We ran r2SCAN meta-GGA on monoclinic KAlV₃O₈ (No. 8) and found that its magnetization M is 0.23 μB/atom.
When trigonal Cr₂Ti₂C₃Si (No. 156) is calculated with DFT-LDA, the magnetization M is 0.03 μB/atom.
When tetragonal Sr₂IrNiO₆ (No. 87) is calculated with optB88-vdW, the magnetization M is 0.49 μB/atom.
We ran AM05 on tetragonal ScTaFe₃Pt₃ (No. 115) and found that its magnetization M is 0.71 μB/atom.
We ran vdW-DF-cx on monoclinic MnCoB₈ (No. 10) (+1.5% biaxial strain in the (001) plane) and found that its magnetization M is 0.06 μB/atom.
We ran WC+U on rhombohedral LiLa₂FeO₆ (No. 148) and found that its magnetization M is 0.30 μB/atom.
We ran PBE+U on rutile NiF₂ (No. 136) (-1.2% biaxial strain in the (001) plane) and found that its magnetization M is 0.00 μB/atom.
We ran vdW-DF-cx on trigonal Mn₃Co₂Ni (No. 164) and found that its magnetization M is 2.18 μB/atom.
We ran DFT (PBEsol) on orthorhombic FePtNi₆ (No. 25) and found that its magnetization M is 0.86 μB/atom.
We ran PBE+U on Li2Fe3AsO8 (R-3m) and found that its magnetization M is 0.36 μB/atom.
When CrPtS4 (P2/m) (+3% biaxial strain in the (100) plane) is calculated with HSE06 hybrid DFT, the magnetization M is 0.47 μB/atom.
We ran DFT-LDA on orthorhombic Pt₇FeNi₈ (No. 69) and found that its magnetization M is 0.60 μB/atom.